First-principles data

Within PBEsol, monoclinic Ga3In3AsP2Sb3 (space group Pm) is found to have an energy of mixing ΔE_mix (reference states: InGaAsSb and InGaPSb, both in space group Pm) of 3.533 meV atom⁻¹.